{"compound": "InGaZnO4 (amorphous)", "system": "O atom (neighbours Ga at 1.89 Å (which has 5 O), In at 2.07 Å (6 O), In at 2.28 Å (6 O), In at 2.52 Å (6 O)), defect-free, quenched sample 1", "method": "r2SCAN ΔSCF", "remark": "not checked against measurements; a learned potential made the glass", "O 1s core-level shift (CLS) from the mean O binding energy in the pristine film [eV]": -0.43}